First-principles data

formula	symmetry	case	theory	remark	isotropic ⁶⁹Ga hyperfine coupling a [MHz]	axial ⁶⁹Ga hyperfine coupling b (A∥ = a + 2b) [MHz]
wurtzite GaN	P63mc	As on N's site next to Mn on Ga's site, charge -1, spin 5/2, about C3v symmetry, nucleus: Ga with 4 N at 1.90 to 1.96 Å, 3.23 Å from the atom with the most spin, mean of 6 alike	HSE06	the isotropic part lacks core polarization	12.2	0.66